[PBEsol] tetragonal BiCu2O4 (bismuth copper oxide) [I41/a], (110) slab: work function φ = 5.08 eV
[r2SCAN] (100)-oriented cubic intermetallic ScAuPb surface [F-43m]: work function φ = 3.82 eV
[r2SCAN] Na2TbAu2Te4 [C2/m], (20-3) surface: work function φ = 4.69 eV
[r2SCAN] (101)-oriented tetragonal intermetallic V4Mo3Tc surface [I4/mmm]: work function φ = 4.06 eV
[r2SCAN] (01-18)-oriented rhombohedral intermetallic TaNi surface [R-3m]: work function φ = 4.08 eV
[r2SCAN] Zr2TaSi [P42/n], (110) surface: work function φ = 3.09 eV
[r2SCAN] (215)-oriented tetragonal intermetallic TaW2Mo2 surface [P4/nmm]: work function φ = 4.09 eV
[r2SCAN] (10-10)-oriented NiAs-type IrSb surface: work function φ = 4.82 eV